Computed values

| Formula | Space group | Case | Functional | Remark | Result |
|---|---|---|---|---|---|
| SSe₇Sn₃Ta | #6 | neutral O interstitial, 24-atom cell, from the pure elements | rVV10 | - | ΔEf -1.41 eV |
| Nb₂NiPt | #139 | neutral Nb vacancy defect, 36-atom cell, from the pure elements | PET-OMat-S (machine-learned potential) | - | ΔEf 2.00 eV |
| Rh₂Sn₃ (11-20) surface | #194 | 6.3 Å film | DFT (PBEsol) | - | surface formation energy 1.22 J/m^2 |
| IrCo2AgAl4 | R-3m | - | SevenNet-l3i5 (machine-learned potential) | - | Hill-averaged shear modulus GH 42.72 GPa; isotropic Young's modulus in the Voigt–Reuss–Hill (VRH) scheme 117.6 GPa; C11 241.9 GPa; C12 143.4 GPa; C13 116.6 GPa; C33 205.9 GPa |
| hafnium trisulphide | #11 | substitutional Bi on the S site (site 3 of 3), 1 in 24 | TM | doubtful: the moment doesn't fit the electron count, so bands are partly filled on this k-mesh | net magnetic moment of the simulation cell (spin only) 0.556 μ_B; maximum spin magnetic moment on a single atom 0.135 μ_B |
| Se₃Zr₂ | #148 | - | PET-MAD-S 1.6 (machine-learned potential) | - | volume per atom 23.9 Å³ per atom |
| CaGa₂Ni (001) surface | #63 | 17.2 Å film | optPBE-vdW | doubtful: it includes the strain energy of another functional's geometry | surface formation energy 1.16 J/m^2 |
| Fe₆Ni₅Pd | #65 | - | MACE-MPA-0 (machine-learned potential) | - | volume per atom 11.8 Å³ per atom |
| GaPRb | #12 | - | DFT (PBEsol) | - | harmonic mean of the directional hole effective masses 0.409 m0; Hill-averaged shear modulus GH 20.27 GPa; isotropic Young's modulus in the Voigt–Reuss–Hill (VRH) scheme 49.47 GPa; Voigt-Reuss-Hill Poisson ratio ν_VRH 0.221; longitudinal wave velocity of the polycrystalline aggregate 3.688 km/s |
| PS₃Tl (110) surface | #71 | 20.5 Å film | optB88-vdW | - | IP 5.80 eV |
| CaF2-type cobalt disilicide | - | substitutional W on the Si site, 1 in 16 | r²SCAN+SOC | - | near-Fermi-level density of states (DOS, window half-width ≈ 0.4 eV) 0.335 states/eV per atom |
| Mg₃Rh₄Ti (10-10) surface | #166 | 6.3 Å film | DFT (r2SCAN) | - | near-Fermi-level density of states (DOS, window half-width ≈ 0.2 eV) 0.558 states/eV per atom |
| Ga₂Ir (10-10) surface | #189 | 6.1 Å film | GAM | doubtful: it includes the strain energy of another functional's geometry | surface formation energy 1.42 J/m^2 |
| Ag3AuIn8 | P422 | - | SG4 | - | highest Gamma-point phonon wavenumber of the calculated cell 171.3 1/cm; enthalpy of mixing ΔH_mix from the I4/mcm end members AgIn₂ and AuIn₂ -3.995 meV per atom |
| Hf₃N₇Ti₂Zr₂ (001) surface | #12 | 13.9 Å film | OFR2 | - | near-Fermi-level density of states (DOS, window half-width ≈ 0.2 eV) 0.431 states/eV per atom |
| CuInS₅Zn₃ | #1 | substitutional Si on the In site (site 1 of 2), 1 in 4 | DFT (r2SCAN) | - | substitutional energy 2.05 eV |